DFT results

| compound | case | theory | largest Cl-Mo-Cp angle [degrees] |
|---|---|---|---|
| gaseous MoCpCl2⁻ | triplet, anion of: dichloro(cyclopentadienyl)molybdenum | ωB97X-D3(BJ) | 132 |